Computed values

orthorhombic TiHf$_{2}$CN$_{2}$ (space group Imm2, #44) by r²SCAN => formation enthalpy -1.74 eV atom⁻¹
hexagonal FeBa$_{3}$N$_{3}$ (space group P6$_{3}$/m, #176) by MACE-MPA-0 (machine-learned potential) (remark: without LO-TO splitting) => highest optical phonon frequency at Γ 665 1/cm